DFT results

| compound | system | theory | remark | result |
|---|---|---|---|---|
| CH3-terminated α-cristobalite SiO2(101) (4.9 Si-CH3/nm²) | C atom (in CO; bonded to O, and to C and Si of the surface) of reacted CO (turned into C2H3O (with CH3 from the slab, on Si)), θ = 0.61 nm⁻² | HSE06 ΔSCF on r2SCAN+rVV10 geometries | its lab check passed, but had no case like this; other products may be lower; less sure, as electrons probably drifted into a level that the hole pulls down | carbon 1s ionisation energy referred to the adsorbate-free surface's vacuum level after calibration against a single measured line 292.04 eV |
| gaseous bis(N,N'-diisopropylacetamidinato)magnesium (Mg(iPr-amd)2) | C atom (bonded to H, N and 2 C; one of 4 alike), free molecule | r2SCAN ΔSCF on r2SCAN+rVV10 geometries | its lab check passed, but lacked some of these elements | C 1s BE (vs. E_vac, one-point calibration to experiment) 290.88 eV; shift in C 1s core ionisation energy relative to carbon attached to 4 H in CH4 gas 0.04 eV; initial-state component of the C 1s binding energy shift with respect to C coordinated by 4 H atoms in gaseous CH4 1.23 eV; final-state contribution to the C 1s core-level shift relative to C bonded to 4 H in gas-phase CH4 -1.19 eV |
| pristine W(110) | C atom (in C4H9S; bonded to 3 H and C) of reacted BuSH (split into C4H9S (on W) and H (on W)), θ = 0.88 nm⁻² | r2SCAN ΔSCF on r2SCAN+rVV10 geometries | its lab check passed, but had no case like this; other products may be lower | C 1s BE (vs. EF, one-point calibration to experiment) 284.78 eV |
| hydroxylated MgO(111) surface with 13.1 bridging OH groups per nm² | C atom (in C2F3O2; bonded to 2 O and C) of the adsorbed product of the step OH* + CF3COOH → O2CCF3* + H2O, θ = 1.09 nm⁻² | HSE06 ΔSCF on r2SCAN+rVV10 geometries | its lab check passed, but had no case like this; the product may have lower forms; less sure, as electrons probably drifted into a level that the hole pulls down | carbon 1s ionisation energy referred to the adsorbate-free surface's vacuum level after calibration against a single measured line 292.42 eV |
| Ru(0001) surface with a 1/4 ML p(2×2) oxygen adlayer in hcp hollow sites | C atom (in C5H5; bonded to H and 2 C, and to Ru of the surface; C-C 1.43 to 1.47 Å, C-surface Ru 2.24 Å; one of 3 alike) of the adsorbed product of the step RuCp2 → Ru(C5H5)* + C5H5*, θ = 0.99 nm⁻² | RPBE ΔSCF on r2SCAN+rVV10 geometries | its lab check passed, but had no case like this; the product may have lower forms | C 1s BE (vs. EF, one-point calibration to experiment) 284.01 eV |
| clean (110)-oriented RuAl surface | C atom (bonded to 3 H and B, and to Ru of the surface; one of 2 alike) of intact adsorbed BMe3, θ = 1.00 nm⁻² | RPBE ΔSCF on r2SCAN+rVV10 geometries | its lab check passed, but had no case like this | C 1s BE (vs. EF, one-point calibration to experiment) 283.70 eV |
| bare TiC(100) | surface C atom (bonded to 6 Ti; 2.2 Å below the surface's top heavy atom; one of 13 alike) | PBEsol ΔSCF on r2SCAN+rVV10 geometries | its lab check passed, but had no case like this | C 1s BE (vs. EF, one-point calibration to experiment) 282.06 eV; ΔBE(C 1s) vs. the substrate peak -0.02 eV |
| Ir(111)-(2×2) with 0.25 ML of O in fcc sites | C atom (bonded to 3 H and N; one of 8 alike) of intact adsorbed Zr(NMe2)4, θ = 0.98 nm⁻² | r2SCAN ΔSCF on r2SCAN+rVV10 geometries | its lab check passed, but had no case like this | C 1s BE (vs. EF, one-point calibration to experiment) 284.37 eV |
| hydroxylated α-Al2O3(0001), with 15.3 bridging OH per nm² | C atom (in C6H16HfN2; bonded to 2 H, N and C; C-N 1.45 Å, C-C 1.53 Å) of the adsorbed product of the step O-H* + O-Hf(NEtMe)3* → (O)2Hf(NEtMe)2* + HNEtMe (earlier: Hf(NEtMe)4 binds at O-H and loses NEtMe as HNEtMe), coverage 0.73 per nm² | HSE06 ΔSCF on r2SCAN+rVV10 geometries | its lab check passed, but had no case like this; the product may have lower forms | carbon 1s ionisation energy referred to the adsorbate-free surface's vacuum level after calibration against a single measured line 290.03 eV |
| clean (100)-oriented TiN surface | C atom (bonded to F and 2 C; one of 2 alike) of intact adsorbed hexafluorobutadiene, θ = 0.86 nm⁻² | r2SCAN ΔSCF on r2SCAN+rVV10 geometries | its lab check passed, but had no case like this; partly dissociated, with a bond stretched by over 18%; at best metastable, as a reacted form is lower | C 1s BE (vs. EF, one-point calibration to experiment) 286.52 eV |
| monoclinic HfO2(-111) hydroxylated to 2.3 bridged and 2.3 terminal OH groups/nm² | C atom (bonded to 3 H and Ga; C-Ga 1.97 Å) of intact adsorbed GaMe3, θ = 0.76 nm⁻² | HSE06 ΔSCF on r2SCAN+rVV10 geometries | its lab check passed, but had no case like this | carbon 1s ionisation energy referred to the adsorbate-free surface's vacuum level after calibration against a single measured line 288.34 eV |
| bare Si(100), with buckled dimers (p(2×2)) | C atom (in CH3; bonded to 3 H, and to Si of the surface) of reacted GaMe3 (split into C2H6Ga (on Si) and CH3 (on Si)), coverage 0.85 per nm² | r2SCAN ΔSCF on r2SCAN+rVV10 geometries | its lab check passed, but had no case like this; other products may be lower | carbon 1s ionisation energy referred to the adsorbate-free surface's vacuum level after calibration against a single measured line 288.87 eV |
| pristine Mo(110) | C atom (in C5H15N2Si; bonded to 3 H and N; C-N 1.45 Å; one of 2 alike) of reacted SiMe2(NMe2)2 (split into C5H15N2Si (on Mo) and CH3 (on Mo)), θ = 0.89 nm⁻² | r2SCAN ΔSCF on r2SCAN+rVV10 geometries | its lab check passed, but had no case like this; other products may be lower | C 1s BE (vs. EF, one-point calibration to experiment) 285.50 eV |
| pristine Cu(111) | C atom (bonded to N and 2 C; C-N 1.36 Å, C-C 1.39 to 1.41 Å) of intact adsorbed benzotriazole, θ = 1.14 nm⁻² | RPBE ΔSCF on r2SCAN+rVV10 geometries | its lab check passed, but had no case like this | C 1s BE (vs. EF, one-point calibration to experiment) 286.16 eV |
| (NH2 + H)/GaN(10-10) (one Ga-NH2 bond per top Ga, one N-H bond per top N) | C atom (in C6H6N; bonded to N and 2 C) of the adsorbed product of the step NH2* + aniline → NHPh* + NH3, θ = 1.01 nm⁻² | r2SCAN ΔSCF on r2SCAN+rVV10 geometries | its lab check passed, but had no case like this; the product may have lower forms | carbon 1s ionisation energy referred to the adsorbate-free surface's vacuum level after calibration against a single measured line 289.56 eV |